Computed values

| crystal | space group | functional | formation energy [eV/atom] |
|---|---|---|---|
| RaBiO2I | Cmcm | r2SCAN+rVV10 | -2.00 |
| Li2AuTaTe4 | I222 | r2SCAN+rVV10 | -0.56 |
| BaSiOS2 | I-42m | DFT (PBE) | -1.87 |
| CaGa2O(BO3)2 | R32 | DFT (r2SCAN) | -2.53 |